Formula	Space group	Functional	Result	measured
LiGe₂VO₆	C2/c, no. 15	r²SCAN+U	calculated least direct gap 1.74 eV	-
KBiSc2Se6	Cm	HSE06+D3	calculated least direct gap 2.17 eV; density 5.23 g/cm³; energy above competing phases 56 meV/atom	-
lithium manganese oxide (Li₂MnO₂)	I2₁2₁2₁, no. 24	DFT-HSE06	calculated least direct gap 3.81 eV	-
Li3FeO4	P2/c	r²SCANh	calculated least direct gap 2.67 eV; density 3.63 g/cm³	-
SO₂	Aea2, no. 41	DFT-HSE06	calculated least direct gap 4.91 eV	-
NaMgCoF5	Cm	DFT-PBE	calculated least direct gap 1.33 eV	-
Cs₂CN₂	C2/m, no. 12	DFT-r2SCAN	calculated least direct gap 3.26 eV	-
VO₂F	Cmcm, no. 63	DFT-HSE06	calculated least direct gap 3.01 eV	-
thallium aluminum selenide (TlAlSe₂)	I4/mcm, no. 140	DFT-HSE06	calculated least direct gap 1.02 eV	-
lithium lutetium magnesium selenide (LiLuMgSe₃)	R3m, no. 160	DFT-HSE06	calculated least direct gap 3.75 eV	-
cubic MnZrF₆	-	DFT-PBE	calculated least direct gap 2.97 eV	-
Bi2Ge3Te6	Cm	DFT-HSE06	calculated least direct gap 0.66 eV	Bi2Ge3Te6 (R-3m): band gap = 0.24 eV (0 K)